Calculated properties

With LDA, we obtain for C1 Ge2 Mo2 Y2 [C2/m] (remark: doubtful: it includes the strain energy of another functional's geometry) a formation energy of -0.62 eV per atom.
With PBEsol, we obtain for a (100)-oriented surface of TiAl$_{2}$ intermetallic [Pmmn] (6.2 Å thick) a DOS near E$_{F}$ (about ±0.2 eV) of 0.819 states/eV per atom.
Calculations on Pb substituting for Sn in Sn2Ge3Si3 [Amm2] (1 in 8) with PET-OMat-S (machine-learned potential) yield a substitution energy E$_{sub}$ of 0.69 eV.
With HSE06, we obtain for the (100) surface of Mg7Sn [I4/mmm] (11.2 Å film) a work function φ of 3.84 eV.
Calculations on ZrNbNi2Si4 [P4mm] with PBEsol+DMFT yield a largest screened d-shell local moment in the paramagnetic phase of 0.125 Bohr magnetons, a largest equal-time local magnetic moment of any d shell of 1.721 Bohr magnetons and a mass enhancement m*/m of 1.200.
With HSE06, we obtain for the (100) surface of Mg2ZnSSe2 [Cmc21] (18.5 Å film) a mean NN distance of 2.435 Å, an extent of the slab's atomic coordinates along the surface normal of 16.68 Å and a minimum distance between any two atoms of 2.358 Å.
With r²SCAN, we obtain for a (110)-oriented surface of CrMn$_{2}$Al intermetallic [P4/mmm] (4.0 Å thick) (remark: doubtful) a calculated electronic band gap of 0.00 eV.
Calculations on the point defect $\mathrm{Ag_{Ru}}$ (site 2 of 2) in Ru$_{3}$Pt$_{5}$ intermetallic [P4/mmm] (doped with 16.7% silver) with rMS-RPBEl yield a DOS near E$_{F}$ (about ±0.4 eV) of 1.237 states/eV per atom.